First-principles data

crystal & space group & system & method & remark & theoretical shear strength at the first true-stress peak [GPa] \\
\hline
In$_{2}$O$_{3}$ & Ia$\bar{3}$ & bixbyite (Ia-3), shear system (011)[11$\bar{1}$] with the other five stress components relaxed & DFT-PBEsol & the same calculation in r2SCAN missed its lab check; earlier instabilities weren't tested & 11.9 \\
AlAs & F-43m & in shear on (111) along [-1-12], other stresses relaxed & RPBE & the same calculation in r2SCAN missed its lab check; in r2SCAN an instability sets in before the peak & 10.1 \\